{"compound": "4H-SiC", "space_group": "P63mc", "system": "Rh on Si's site, 4H polytype, charge -1, spin 1, on the hexagonal site of Si, about Cs symmetry, nucleus: C with 3 Si at 1.83 Å and 1 Rh at 2.08 Å, 2.08 Å from the atom with the most spin", "method": "r²SCAN on HSE06 geometries", "remark": "the ground state is unsure; in a test radical the isotropic part was over 25% off the all-electron value", "isotropic ¹³C hyperfine coupling a [MHz]": 23.3, "axial ¹³C hyperfine coupling b (A∥ = a + 2b) [MHz]": 7.35}